{"compound": "HfZrO4", "space_group": "Cmmm", "system": "Sb on Hf's site", "method": "r2SCAN meta-GGA", "distance from the Sb atom to its nearest neighbour, O (charge +1) [Å]": 2.00, "displacement of the Sb atom from the lattice site (charge +1) [Å]": 0.00}